Calculations on the reaction [C8H20NSi]* + HfCl4 → Cl* + [C8H20NSi]HfCl3* at a full inhibitor layer of butyl(dimethylamino)dimethylsilane (bound by SiMe2(nBu)(NMe2) → SiC8H20N* + ½ H2; 2.0 per nm²), less one molecule per cell, on bare (110) face of tungsten (10 Pa gas pressure, 1.48 nm² cell) with transition-state theory on r²SCAN+rVV10 (remark: not checked against measurements; from a constrained structure, not a true saddle; the product can fall back, so it assumes a further step that takes 1 s; with estimated vibrations) yield a base-10 logarithm of the per-site net rate in s⁻¹ at 150 °C, assuming no competing reactions of -15.4, a base-10 logarithm of the per-site net rate in s⁻¹ at 250 °C, assuming no competing reactions of -15.1 and a base-10 logarithm of the per-site net rate in s⁻¹ at 350 °C, assuming no competing reactions of -14.9.